InGaZnO4 (amorphous, low density, 5.53 g/cm³), O atom (bonded to 1 In, 1 Ga and 2 Zn; 3.45 Å from the defect) at an O vacancy (charge 0; the missing O was bonded to 2 In and 1 Ga; nearest metals In at 1.9 Å, In at 2.0 Å, Ga at 2.9 Å, Zn at 3.9 Å and Zn at 4.0 Å) by DFT-r2SCAN (remark: such values missed their lab check; a learned potential made the glass) => C_Q (e²qQ/h) of ¹⁷O -3.07 MHz, EFG asymmetry parameter η 0.63